First-principles data

α-cristobalite SiO2(101) with 4.9 single silanols per nm², reaction O-H* + Hf(MeCp)2Me(OMe) → O-Hf(MeCp)Me(OMe)* + MeCpH (first ligand exchange), 1.63 nm² cell / RPBE//r2SCAN+rVV10 (remark: r2SCAN+rVV10 missed its lab check on barriers) / activation barrier, largest rise from a minimum to a saddle 1.44 eV / E<sub>TS</sub> − E(separated reactants) 1.71 eV / reverse activation energy, taken as the largest rise from a minimum to a saddle point 0.96 eV